DFT results

1. CoZnF₆ [No. 225]: DFT-r2SCAN E_form -2.1 eV/atom
2. BiVZr₂ [No. 140]: DFT-r2SCAN E_form -0.3 eV/atom
3. Nd₂Tb₄O₁₀ [No. 8]: DFT-r2SCAN E_form -3.5 eV/atom
4. ZrZn₂GeN₄ [No. 7]: DFT-r2SCAN E_form -0.7 eV/atom
5. antipolar orthorhombic zirconia: DFT-r2SCAN E_form -3.7 eV/atom; vs measured: ZrO2 (phase not stated): formation enthalpy -1097.5 kJ/mol, or -3.7915 eV/atom (single crystal, 298.15 K, combustion calorimetry)
6. PbTi₈HfSi₂C₆ [No. 160]: DFT-r2SCAN E_form -0.9 eV/atom
7. RhLaSiO₅ [No. 15], spin-paired calculation: DFT-r2SCAN E_form -2.6 eV/atom
8. Be₂Mg₂ON₂ [No. 166]: r²SCAN+rVV10 E_form -1.8 eV/atom
9. GaCu₂Ba₃ [No. 12]: DFT-r2SCAN E_form -0.2 eV/atom
10. GaMn₄V₃ [No. 229]: DFT-r2SCAN E_form -0.3 eV/atom
11. Sn₃InSb [No. 44]: r²SCAN+rVV10 E_form -0.1 eV/atom
12. TiFe₂Si [No. 63]: DFT-r2SCAN E_form -0.4 eV/atom
13. Na2CoRh4B4 [Fmmm]: DFT-r2SCAN E_form -0.3 eV/atom
14. WTaO₄ [No. 109]: DFT-r2SCAN E_form -2.4 eV/atom
15. simple cubic Bi [Pm-3m]: r²SCAN+rVV10 E_form 0.1 eV/atom
16. CaCoCrWSe6 [P-31c]: DFT-r2SCAN E_form -0.7 eV/atom
17. Cd2TeSe [P-4m2]: r²SCAN+rVV10 E_form -0.6 eV/atom
18. Ga₂YLaO₆ [No. 82]: r²SCAN+rVV10 E_form -3.0 eV/atom
19. NbSc₃Ag₆NdKO₁₂ [No. 149]: DFT-r2SCAN E_form -2.2 eV/atom
20. LaTe₂ (lanthanum ditelluride) [No. 129], spin-paired calculation: r²SCAN+rVV10 E_form -1.6 eV/atom
21. PrCs₃N₂ [No. 2]: DFT-r2SCAN E_form -0.5 eV/atom
22. Cu₅SeS₄ [No. 164]: r²SCAN+rVV10 E_form -0.3 eV/atom
23. PdLi₂S₂ [No. 71]: DFT-r2SCAN E_form -1.0 eV/atom
24. SrRuO4 [P21/c]: DFT-r2SCAN E_form -1.8 eV/atom
25. Mo₂YN₃ [No. 14]: DFT-r2SCAN E_form -1.1 eV/atom
26. HfFe4As4 [P-3m1]: r²SCAN+rVV10 E_form -0.3 eV/atom
27. CrAlO₄F [No. 52]: r²SCAN+rVV10 E_form -2.5 eV/atom
28. AlAgCrWVTa [No. 156]: DFT-r2SCAN E_form -0.1 eV/atom
29. W₃MgO₈ [No. 10]: r²SCAN+U E_form -2.3 eV/atom
30. InCoCuO₄ [No. 14]: r²SCAN+U E_form -1.3 eV/atom
31. TiFeAsSe₂ [No. 6]: r²SCAN+rVV10 E_form -0.7 eV/atom
32. Co₂Nb₂BaAs₄ [No. 74]: DFT-r2SCAN E_form -0.6 eV/atom